When Ti-site Pt at the interface of TiSi$_{2}$(311) (C54 structure) with silicon (111) (1.3×10¹⁴ per cm²) is calculated with hybrid DFT (HSE06) (remark: another sort of site lies lower; the contact is strongly strained; an idealized interface; the same calculation in r2SCAN failed its lab check), the energy on the substitutional site in the first atomic layer of Si relative to the main interface site is -0.85 eV, the ΔE of X_Ti in the first C54-TiSi$_{2}$ atomic layer vs. the main interface site is 0.00 eV and the energy difference between X_Ti in bulk TiSi$_{2}$ (C54) and the impurity at the main interface site (bulk minus interface) is 1.49 eV.
We ran DFT (r2SCAN) on substitutional Ti on the Pt site at the PtSi(001)/Si(001) interface (0.84×10¹⁴ per cm²) (remark: an idealized interface; this method failed its lab check) and found that its energy change on moving from the main interface site to an interstitial site in the bulk of silicon is 3.26 eV, its relative energy ΔE at the substitutional Pt site in the third atomic layer of PtSi (main interface site taken as zero) is 0.58 eV, its energy to move the impurity from the main interface site to the Pt site in the fourth atomic layer of PtSi is 0.00 eV and its energy change on moving the impurity from the main interface site to the Pt site in the bulk of PtSi is 0.90 eV.
When C_(Ge,Si) at the NiSi$_{0.5}$Ge$_{0.5}$(010)/Si$_{0.5}$Ge$_{0.5}$(001) interface (1.62×10¹⁴ per cm²) is calculated with DFT (r2SCAN) (remark: another sort of site lies lower; an idealized interface; this method failed its lab check), the relative energy of the interface interstitial (main interface site as zero) is -0.11 eV, the ΔE vs. main interface site (Si site, NiSi$_{0.5}$Ge$_{0.5}$ atomic layer 1) is 0.00 eV, the ΔE (substituting for Ge in NiSi$_{0.5}$Ge$_{0.5}$ atomic layer 2, relative to the main interface site) is 0.52 eV, the energy change on moving the impurity from the main interface site to the Ni site in the bulk of NiSi$_{0.5}$Ge$_{0.5}$ is 0.89 eV and the energy change on moving the impurity from the main interface site to the Ge site in the bulk of NiSi$_{0.5}$Ge$_{0.5}$ is 1.64 eV.
We ran DFT (r2SCAN) on sulfur substituted for antimony at the interface of InAs grown on GaSb(001) (1.33×10¹⁴ per cm²) and found that its energy change on moving the impurity from the main interface site to the Sb site in the bulk of GaSb is 0.32 eV, its energy for Sb-site substitution in the seventh GaSb atomic plane with respect to the main interfacial site is 0.31 eV, its relative energy ΔE at the substitutional Sb site in the third atomic layer of GaSb (main interface site taken as zero) is 0.29 eV and its ΔE vs. main interface site (Sb site, GaSb atomic layer 1) is 0.00 eV.